Calculated properties

[B3LYP-D4/C-PCM with no outer waters] [VOF4]2- (solvent: water), distorted square pyramidal, doublet: bond length from V to F = 1.907 Å, bond length from V to oxo = 1.615 Å
[B3LYP-D4/C-PCM with no outer waters] aqueous [VOF2(H2O)3], distorted octahedral, doublet: bond length from V to F = 1.881 Å, bond length from V to oxo = 1.595 Å, shortest bond length from V to water = 2.081 Å, longest bond length from V to water = 2.415 Å
[B3LYP-D4/C-PCM with no outer waters] [VOF2(OH)(H2O)2] in aqueous solution, distorted octahedral, singlet: bond length from V to F = 1.813 Å, bond length from V to oxo = 1.571 Å, bond length from V to hydroxide = 1.781 Å, shortest bond length from V to water = 2.164 Å, longest bond length from V to water = 2.393 Å